Simulation summary

Q: What does r2SCAN give for Fe2Pt8Ag (C2/m)?
A: The N(EF) with SOC is 0.66 per eV per atom.